Calculated properties

Ta$_{3}$VSe$_{10}$ (P$\bar{4}$, tetragonal) | PET-MAD-S 1.6 (machine-learned potential) | Hill shear modulus 18.22 GPa | E$_{Hill}$ 44.83 GPa | elastic stiffness constant C$_{11}$ 69.47 GPa | elastic stiffness constant C$_{12}$ 17.01 GPa | elastic stiffness constant C$_{13}$ 17.32 GPa | elastic stiffness constant C$_{33}$ 28.87 GPa